HSE06 ΔSCF on r2SCAN+rVV10 geometries run on pristine anatase TiO2(101), N atom (bonded to 3 F, and to Ti of the surface) of intact adsorbed NF3, at a coverage of 0.86/nm² (remark: not checked against measurements; at best metastable, as a reacted form is lower; less sure, as electrons probably drifted into a level that the hole pulls down) finished: N 1s chemical shift referenced to the nitrogen atom bonded to 3 F in the free NF3 molecule = -0.79 eV
a collision-limit estimate on ωB97M(2)//PBE0-D3(BJ) run on gas-phase reaction TaF5(NH3) → TaF5 + NH3 (remark: not checked against measurements) finished: upper-limit estimate of log10(k∞ / s⁻¹) at T = 200 °C = 2.4, upper-limit estimate of log10(k∞ / s⁻¹) at T = 300 °C = 4.9, upper-limit estimate of log10(k∞ / s⁻¹) at T = 400 °C = 6.6